First-principles data

formula & case & method & remark & optical permittivity perpendicular to c & optical permittivity along c \\
\hline
Be,O-codoped wurtzite Al$_{0.75}$Sc$_{0.25}$N with 4.17% of the cation sites occupied by Be and 4.17% of the anion sites by O & stress-free, one quasi-random Al34Sc12Be2N46O2 cell & r²SCAN & the same calculation in r2SCAN+rVV10 missed its lab check & 4.69 & 4.92 \\